PBE0-1/3 gives monoclinic HfO₂ (space group P2₁/c) (+1.12% shear strain between [001] and [010]) a calculated VBM–CBM gap of 7.2 eV. When unstrained HfO2 (monoclinic, P21/c) is measured, the band gap is 5.8 eV.
HISS predicts that Cu₃PTe₄ (space group P4̄3m) has a calculated VBM–CBM gap of 0.0 eV.
HSE06 predicts that AlCuAu₂ (space group P4/mmm) has a calculated VBM–CBM gap of 0.0 eV.
PBEsol gives Ta₃Sb₂ (space group R3̄m) a calculated VBM–CBM gap of 0.0 eV.
HSE06 gives Sc₂PSe (space group P4/mmm) a calculated VBM–CBM gap of 0.0 eV.
AK13 gives BiCdBaF (space group P4/nmm) (on the lattice of BaMgBiF) a calculated VBM–CBM gap of 0.7 eV.
r²SCAN gives Sn₄AuCo (space group P4/mmm) a calculated VBM–CBM gap of 0.0 eV.
r²SCAN predicts that MgAs₂ (space group Pna2₁) has a calculated VBM–CBM gap of 1.4 eV.
HSE06 gives Ga4P3Sb (space group I-42m) (on the lattice of In4P3Sb) a calculated VBM–CBM gap of 0.2 eV.
r²SCAN predicts that Cd8S6SeTe (space group R3m) (+1% uniaxial strain along [0001]) (remark: doubtful: the gap is so narrow that the bands may be crossed or inverted) has a calculated VBM–CBM gap of 0.1 eV.
mBEEF gives TiSiO4 (space group I-4m2) a calculated VBM–CBM gap of 2.5 eV.
MS1 predicts that Sc3O (space group R-3c) has a calculated VBM–CBM gap of 0.0 eV.
MS1 gives Bi₂AuK₄Rb (space group R3̄m) a calculated VBM–CBM gap of 0.5 eV.
r²SCAN+D3(BJ) gives NiIrBa₂ (space group R3m) a calculated VBM–CBM gap of 0.0 eV.
r²SCAN predicts that In₂AuTi (space group P4/mmm) (-3.6% uniaxial strain along [001]) has a calculated VBM–CBM gap of 0.0 eV.
LAK predicts that Al₄NAs₂Sb (space group I4̄) (on the lattice of Ga4NAs2Sb) has a calculated VBM–CBM gap of 0.8 eV.
DD-RSH-CAM predicts that CuPt-ordered GaAlAs2 (space group R3m) (at 0.5 GPa) has a calculated VBM–CBM gap of 1.8 eV.
LDA predicts that HgLaMg₂P₃ (space group P6₃/mmc) (+2.4% uniaxial strain along [11-20]) has a calculated VBM–CBM gap of 0.0 eV.
HSE06 gives Mg3Sc3Rh2 (space group P-62m) a calculated VBM–CBM gap of 0.0 eV.
HSE06 gives AlInHg₂F₄ (space group P1) a calculated VBM–CBM gap of 0.4 eV.
GLLB-SC predicts that Hg₂MgS₃ (space group Imm2) has a calculated VBM–CBM gap of 1.6 eV.
PBEsol predicts that Hf2Zr2CN3 (space group P4/mmm) (on the lattice of Hf2Nb2CN3) has a calculated VBM–CBM gap of 0.0 eV.
DD-PBE0 gives Ca3GeO5 (space group P-43m) a calculated VBM–CBM gap of 5.2 eV.
rev-vdW-DF2 predicts that TaP₂ (space group P1̄) has a calculated VBM–CBM gap of 0.0 eV.
HISS gives PbInTe (space group C2/m) a calculated VBM–CBM gap of 0.0 eV.
PBEsol+D3 gives Pb2CdI6 (space group P-31m) (at 6 GPa) a calculated VBM–CBM gap of 1.1 eV.
LAK gives In₃PSb₂ (space group I4̄m2) a calculated VBM–CBM gap of 0.4 eV.
HSE06 predicts that Hg₄Pb₂Se₃S₃ (space group P1) has a calculated VBM–CBM gap of 1.8 eV.
HSE06+D3(BJ) predicts that VSTe (space group R3̄m) has a calculated VBM–CBM gap of 0.0 eV.
HSE06 predicts that TaPd2Zn (space group P4/mmm) has a calculated VBM–CBM gap of 0.0 eV.
HISS predicts that TlHIBr (space group Ima2) has a calculated VBM–CBM gap of 2.8 eV.
HSE06 gives ordered BaS₀.₅Te₀.₅ (space group R3̄m) a calculated VBM–CBM gap of 2.4 eV.